ErNb4Se8 (space group P-6m2, #187) was studied in r2SCAN+rVV10, where its K<sub>0</sub> equals 72 GPa. Pt<sub>2</sub>B (space group #58) was studied in r²SCAN, where its K<sub>0</sub> equals 241 GPa. SnPd<sub>6</sub>Ni<sub>3</sub>Zr<sub>2</sub> (space group #194) was studied in r²SCAN, where its K<sub>0</sub> equals 183 GPa. NiLiSi<sub>2</sub>O<sub>6</sub> pyroxene (space group #14) was studied in r2SCAN+U, where its K<sub>0</sub> equals 92 GPa.